First-principles data

[WC] CdMg3S3Se (R3m): enthalpy of formation = -1.2 eV atom⁻¹
[SevenNet-0+D3(BJ) (machine-learned potential)] Cd2PCl (P3m1), sheet, 1 layer: enthalpy of formation = -0.3 eV atom⁻¹
[SevenNet-l3i5 (machine-learned potential)] cubic La2O3: enthalpy of formation = -3.5 eV atom⁻¹; vs experimental value: La2O3 (A-type hexagonal, P-3m1): formation enthalpy = -1790 kJ/mol (298 K)
[DFT (PBEsol)] ordered AlP0.25As0.5Sb0.25 (P-42m): enthalpy of formation = -0.4 eV atom⁻¹
[DFT-LDA] TaTiHfN3 (P3m1): enthalpy of formation = -1.8 eV atom⁻¹
[WC] TiSiC2 (R3m) (remark: doubtful: it includes the strain energy of another functional's geometry): enthalpy of formation = -0.1 eV atom⁻¹
[DFT (PBE)] Ag3In (I4/mmm): enthalpy of formation = 0.0 eV atom⁻¹
[DFT (PBEsol)] B4N3P (Cm) (remark: doubtful: it includes the strain energy of another functional's geometry): enthalpy of formation = -0.7 eV atom⁻¹
[DFT (PBEsol)] Al2B2PN3 (Fmm2): enthalpy of formation = -0.6 eV atom⁻¹
[PET-OMat-S (machine-learned potential)] ordered In0.2Al0.2Ga0.6Sb (Pm): enthalpy of formation = -0.1 eV atom⁻¹
[r2SCAN meta-GGA] PtZrSiGe (Pmn21) (remark: doubtful: it includes the strain energy of another functional's geometry): enthalpy of formation = -0.6 eV atom⁻¹
[PBE+D3(BJ)] Sn2TiS6 (C2/m), sheet, 1L: enthalpy of formation = -0.7 eV atom⁻¹